Simulation summary

Q: What does r²SCAN+rVV10 give for a self-trapped hole in RbSb2 (space group C2/m) (remark: no self-trapped carrier was found)?
A: The trapping energy is 0.00 eV.

Task: estimate the DFT (r2SCAN) result for the (021) surface of B33 HfPt (space group Cmcm) (ending in Pt over Hf).
Answer: outward relaxation of surface Pt atoms relative to the slab center -0.24 Å